Computed values

Cu3Ag3Sn2 (Pm); PBE+D3 (remark: doubtful); electronic density of states near the Fermi level (within about 0.2 eV): 0.372 states/eV per atom